First-principles data

- In2B2N3Sb (space group Imm2): PET-OMat-S (machine-learned potential) lowest optical phonon at the zone centre (negative if imaginary) 37.47 cm⁻¹
- TaNa2CsSe3O (space group Cm, no. 8): SevenNet-0+D3(BJ) (machine-learned potential) lowest optical phonon at the zone centre (negative if imaginary) 42.75 cm⁻¹
- Pd2TeSe6 (space group P-31m, no. 162): r²SCAN lowest optical phonon at the zone centre (negative if imaginary) 54.44 cm⁻¹
- CuTiN2 (space group Pnma): PET-OMat-S (machine-learned potential) lowest optical phonon at the zone centre (negative if imaginary) 41.58 cm⁻¹
- AuCu3-type Al3U: HSEsol (remark: not the ground state; doubtful) lowest optical phonon at the zone centre (negative if imaginary) 173.4 cm⁻¹
- C10H12Br2CuN4O2 (space group P-1): r2SCAN+D3(BJ) lowest optical phonon at the zone centre (negative if imaginary) 35.84 cm⁻¹
- Al2Fe5Cr (space group I4/mmm, no. 139): PBEsol lowest optical phonon at the zone centre (negative if imaginary) 182.6 cm⁻¹
- Fe6O (space group P-31m, no. 162): PBEsol lowest optical phonon at the zone centre (negative if imaginary) 94.24 cm⁻¹
- Lu2AsO2 (space group I4/mmm, no. 139): HSE06 lowest optical phonon at the zone centre (negative if imaginary) 55.50 cm⁻¹
- Al2CuRu3 (space group P3m1, no. 156): MACE-MPA-0 (machine-learned potential) lowest optical phonon at the zone centre (negative if imaginary) 57.53 cm⁻¹
- CoMn3Ta2 (space group R-3m, no. 166): SevenNet-0 (machine-learned potential) lowest optical phonon at the zone centre (negative if imaginary) 52.77 cm⁻¹
- BaTeCl6 (space group C2, no. 5): PBEsol lowest optical phonon at the zone centre (negative if imaginary) 23.24 cm⁻¹